First-principles data

hydroxylated α-cristobalite SiO$_{2}$(101) (single silanols, 4.9 OH/nm²), band of the bend of OH bonded to Si (mixed with the Si-O stretch of OH bonded to Si; motion of the slab's own bonds; 3 modes per cell) at the reacting site after the step Ga-O-H* + HfCl4 → Ga-O-HfCl3* + HCl (earlier: GaMe3 binds at O-H and loses Me as CH4, then H2O replaces the grafted group's Me with OH, releasing CH4 (twice)), 1.6 nm² cell | PBEsol (remark: not checked against measurements; another conformer than in r2SCAN+rVV10; the product may have lower forms; rough, from few k-points) | infrared intensity (per cell, summed over both in-plane directions) 800 km/mol